Compound; Space group; Method; Result
C6H4S4; P21/c; r2SCAN+rVV10; "mean atoms-in-molecules (AIM) charge on C -0.22 e; mean atoms-in-molecules (AIM) charge on H 0.11 e; mean atoms-in-molecules (AIM) charge on S 0.22 e"
Tl4PoSe5; I4/m; HSE06; calculated band gap in the presence of spin-orbit coupling 0.00 eV
MnFe8; I4/mmm; r2SCAN; "reflectivity at 450 nm 54 %; reflectivity at 550 nm 59 %; reflectivity at 633 nm 60 %; reflectivity at 650 nm 60 %"
Rb2Tl2PbBr6; C2/m; r2SCAN+rVV10 shifted to the HSE06 gap; "direct absorption onset at α = 1 μm⁻¹ 3.80 eV; calculated onset energy in excess of the band gap Eg 0.12 eV; direct absorption onset at α = 10 μm⁻¹ 4.10 eV; α_dir(589 nm) 0.00 per μm; theoretical maximum power conversion efficiency of a 0.5 μm thick solar cell from direct absorption 0.2 %"
SrPt4Si4; I422; r2SCAN; ρλ figure of merit along the worst transport axis 50.5 ×10⁻¹⁶ Ω m²
Re4Si7; Cm; r2SCAN; "hole effective mass along [10−1] 0.22 mₑ; effective hole mass parallel to b 0.24 mₑ; hole effective mass at 20° from the c* axis 14 mₑ"
AlCrF5; Immm; r2SCAN+U; electron band mass 2.30 mₑ
RbGeSbTe3; P21/m; r2SCAN+rVV10; "electron effective mass for density of states calculations 0.70 mₑ; effective density of states in the conduction band at 300 K 1.5e+19 cm⁻³; energy separation to the next conduction band 0.31 eV; effective mass (holes) 0.48 mₑ; m*_DOS,h 1.6 mₑ; effective density of states for holes at T = 300 K 5.2e+19 cm⁻³"
SrPd2SbAs; P4/nmm; r2SCAN; "nearest-neighbour Pd–As distance 2.55 Å; nearest-neighbour Pd–Sb distance 2.66 Å; nearest-neighbour Sr–As distance 3.36 Å"
Y3Sc2Rh3; Cmcm; r2SCAN; DOS(EF) 0.65 per eV per atom
strontium hexaaluminate (SrAl12O19); -; r2SCAN; "Al 3p orbital occupancy per atom 0.7; occupied Al 3p band center relative to the valence band maximum -4.27 eV; O 2p orbital occupancy per atom 5.2; occupied O 2p band center relative to the valence band maximum -3.08 eV"
C7H7Cl5Ru; P-1; r2SCAN+rVV10; electron band mass 14.00 mₑ
SrSb2; Pnma; r2SCAN+rVV10; calculated bandgap energy 0.00 eV
Ti2TeSe6; C2/m; r2SCAN+rVV10; "C44 24.5 GPa; C55 31.7 GPa; C66 22.9 GPa; C15 16.5 GPa; C25 8.3 GPa; C35 24.5 GPa"
InIrF6; C2/m; r2SCAN+rVV10; "nearest-neighbour Ir–F distance 2.00 Å; nearest-neighbour In–F distance 2.06 Å"
CaRhGa2; Cmcm; r2SCAN; volume per atom 19.0 Å^3/atom